Simulation summary

| crystal | symmetry | system | functional | remark | result |
|---|---|---|---|---|---|
| PdPtTe3 | R-3m | - | r2SCAN+rVV10 | - | average volume per atom 23.7 Å³/atom |
| CsSH | I4/m | - | r2SCAN+rVV10 | - | total magnetic moment per atom 0.00 μ_B/atom |
| orthorhombic NdPd₂Si (011) surface | No. 62 | - | r²SCAN | - | surface energy per unit area 1.24 J/m^2 |
| monoclinic Ca₅ZnO₆ (20-1) surface | No. 5 | - | r2SCAN+rVV10 | - | surface energy per unit area 0.90 J/m^2 |
| rock salt SrPo | - | - | derived from r2SCAN, and from the RPA on the lowest face (on RPBE's orbitals, with r2SCAN's relaxation) | - | RPA-based ideal brittle fracture toughness KG 0.196 MPa √m |
| monoclinic BaBiBS₄ | No. 12 | - | the study of doping limits (r2SCAN+rVV10, against HSE06's band edges) | - | CBM energy minus n-type Fermi-level pinning energy 0.47 eV |
| tetragonal Be₈Cd₇ZnSn₁₆P₃₂ (112) surface | No. 81 | - | r²SCAN | may be polar | surface energy per unit area 0.90 J/m^2 |
| tetragonal KLi₂AsSe₄ | No. 121 | - | r²SCAN | - | ε_elec from r2SCAN 4.99 |
| monoclinic ScGa₇N₈ | No. 8 | molybdenum on the gallium site | the study of a defect in HSE06 (with r2SCAN's lattice and size correction) | - | donor level below the CBM (HSE06) 0.07 eV; depth of the deepest CTL from the closest band edge (HSE06 hybrid functional) 1.68 eV |
| monoclinic Pb₁₅CrS₄₈ (10-1) surface | No. 8 | - | r2SCAN+rVV10 | - | surface energy per unit area 0.24 J/m^2 |
| orthorhombic LaAlS₃ | No. 62 | gap: HSE06, wavelength: 589, thickness: 500 | r2SCAN+rVV10 | - | calculated Kane energy EP of the lowest direct interband transition 0.00 eV |
| orthorhombic Pd₄AlSi (001) surface | No. 62 | - | r²SCAN | - | work function 4.56 eV |